First-principles data

compound, symmetry, case, theory, remark, result
RbY2InS4, "P-6m2, #187", -, HSE06, -, theoretical minimum direct energy gap 3.088 eV
AgZn5, P-62m, -, PBEsol, -, ρ(300 K) 5.7 μΩ-cm
W5Mo, P4/mmm, on the lattice of Nb5Mo, r2SCAN, -, lowest zone-centre optic mode frequency (negative when imaginary) 80.56 1/cm
MgCd3Hg2Se6, "P3m1, #156", -, PET-OMAD-S (machine-learned potential), -, volume per atom 28.0 Å^3/atom
Pb3HgSe3Te, "R3m, #160", -, optB88-vdW, -, harmonic mean of the directional hole effective masses 0.788 m0
CdRuF6, "R-3, #148", -, r2SCAN, without LO-TO splitting, maximum zone-center phonon frequency (no LO-TO splitting) 621 1/cm
ZnCuSi, "F-43m, #216", -, r2SCAN+D3(BJ), -, E_form 0.09 eV/atom
LaAu4In2, "I4/mmm, #139", -, PET-MAD-S 1.6 (machine-learned potential), -, elastic stiffness coefficient c44 13.87 GPa; Hill-averaged Poisson ratio 0.391; longitudinal sound velocity vl (polycrystalline) 3.022 km/s; transverse acoustic velocity vT in polycrystalline form 1.279 km/s; Debye temperature from elastic constants 155.7 K